Calculated properties

Formula; Case; Method; Remark; Average bond length around Tl [Å]; Shortest bond length around Tl [Å]; Largest first-shell Tl–neighbor separation [Å]; Tl displacement from the substitutional site [Å]; Average first-nearest-neighbor (1NN) distance at the host site prior to substitution [Å]; Mean stress-free linear lattice strain [%]
Ia-3 phase of In2O3 with thallium incorporated at 1.56% of its indium sites (4.8×10²⁰ dopants per cm³); periodic array of neutral dopants, site beside 6 O, at the undoped r2SCAN lattice, site symmetry 2; r2SCAN; "not checked against measurements; another form is close in energy, and other methods may prefer it"; 2.262; 2.193; 2.298; 0.01; 2.189; 0.069